formula	space group	functional	remark	formation energy [eV/atom]
Hf3Nb3C2N4	#8	revTPSS	doubtful: it includes the strain energy of another functional's geometry	-1.34